First-principles data

Within PBE, GeSi2N4 (Pm, no. 6) (+1.5% uniaxial strain along [100]) (remark: doubtful) is found to have a reciprocal of the direction-averaged inverse hole effective mass of 1.267 m₀.
Sr3NAs (Pnma, no. 62) (on the lattice of Ca3NAs) was studied in PW91, where its reciprocal of the direction-averaged inverse hole effective mass equals 0.514 m₀.
Within PBEsol, InAl2N3 (P3m1, no. 156) (remark: doubtful) is found to have a reciprocal of the direction-averaged inverse hole effective mass of 0.543 m₀.
Within PBE, Li2NbBiO6 (R3, no. 146) is found to have a reciprocal of the direction-averaged inverse hole effective mass of 2.198 m₀, a G_Hill of 19.83 GPa, an E_VRH of 53.85 GPa, a C11 of 151.9 GPa and a C12 of 78.72 GPa.
Within PBE, ordered Cd0.5Zn0.5WO4 (P2, no. 3) (+1.5% biaxial strain in the (100) plane) (remark: doubtful) is found to have a reciprocal of the direction-averaged inverse hole effective mass of 1.150 m₀.
Within optB88-vdW, SiO2 (silica) (Pccn, no. 56) (+2% biaxial strain in the (100) plane) (remark: doubtful) is found to have a reciprocal of the direction-averaged inverse hole effective mass of 2.362 m₀.
NiO (nickel oxide) (R-3m, no. 166) (+2.4% uniaxial strain along [0001]) was studied in PBEsol (remark: doubtful), where its reciprocal of the direction-averaged inverse hole effective mass equals 0.915 m₀. Experiment gives unstrained NiO (rocksalt, Fm-3m) a hole mass of 6 m_e.
Within PBEsol, LiSrLaTi3O9 (P3m1, no. 156) is found to have a reciprocal of the direction-averaged inverse hole effective mass of 1.402 m₀.
Cd3HgS4 (P3m1) (-1% uniaxial strain along [11-20]) was studied in r2SCAN, where its reciprocal of the direction-averaged inverse hole effective mass equals 0.313 m₀, its strain energy per atom equals 0.441 meV atom⁻¹ and its tension-positive uniaxial stress equals -0.467 GPa.
Si2GeO6 (C222) (+2% biaxial strain in the (100) plane) was studied in PBE+D3(BJ) (remark: doubtful), where its reciprocal of the direction-averaged inverse hole effective mass equals 2.708 m₀.
Within PBE, ordered LiTa0.5Nb0.5O3 (R-3, no. 148) (-1% biaxial strain in the (0001) plane) is found to have a reciprocal of the direction-averaged inverse hole effective mass of 1.825 m₀, a strain energy per atom of 1.963 meV atom⁻¹ and an avg. in-plane stress (+ = tension) of -2.506 GPa.
Within optB88-vdW, ordered W0.25Mo0.75Se1.25Te0.75 (P3m1, no. 156) (remark: doubtful: the gap is so narrow that the bands may be inverted) is found to have a reciprocal of the direction-averaged inverse hole effective mass of 1.295 m₀.